Simulation summary

According to DFT (r2SCAN), GaPtMg (P63/mmc, no. 194) has a reflectance at 450 nm of 41 %, a reflectance at 550 nm of 71 %, a reflectance at 633 nm of 76 % and a reflectance at 650 nm of 78 %.
At the DFT (r2SCAN) level, HfRu4Ga3 (Pmmm) shows a reflectance at 450 nm of 44 %, a reflectance at 550 nm of 41 %, a reflectance at 633 nm of 36 % and a reflectance at 650 nm of 35 %.